Calculated properties

When VNb3C2N2 (P-6m2, no. 187) is calculated with PET-MAD-S 1.6 (machine-learned potential), the elastic constant C44 is 85.91 GPa, the Poisson's ratio (Hill average) is 0.328, the longitudinal speed of sound in a polycrystal is 7.207 km/s, the transverse speed of sound in a polycrystal is 3.645 km/s and the elastic Debye temperature is 527.2 K. When a neutral vacancy (v_Te) in trigonal Te (27 atoms per supercell) is calculated with DFT-PBEsol, the mean outward shift of the defect site's first shell of neighbours is -0.138 Å and the largest shift of a host atom is 0.188 Å. We ran MACE-MPA-0 (machine-learned potential) on GaScIn2O6 (R3, no. 146) and found that its transverse speed of sound in a polycrystal is 3.404 km/s and its elastic Debye temperature is 494.9 K. We ran DFT-PBEsol on Ga2CoFe5Ti4 (Amm2, no. 38) (remark: doubtful: it includes the strain energy of another functional's geometry) and found that its energy of mixing from Ti2Fe3Ga and Ti2Co3Ga in the P63/mmc structure is 4.787 meV/atom. When N substituting for O (next to 3 Mg and 1 Zn) in MgZnO2 (P3m1) (1 in 16) is calculated with DFT (LDA), the net spin moment of the cell is 1 μB and the largest spin moment on one atom is 0.714 μB. When a neutral W vacancy (site 1 of 2) in W3MoSi8 (Pmmm) (24-atom cell, from the pure elements) is calculated with DFT-r2SCAN (remark: doubtful: it includes the strain energy of another functional's geometry), the formation energy is 3.59 eV. When MoW2Ta (C2/c, no. 15) is calculated with DFT-PBEsol, the volume is 16.0 Å³/atom. We ran PET-MAD-S 1.6 (machine-learned potential) on the (001) facet of PbCl2-type ThS2 (slab thickness = 8.6 Å) and found that its surface energy is 0.56 J/m2.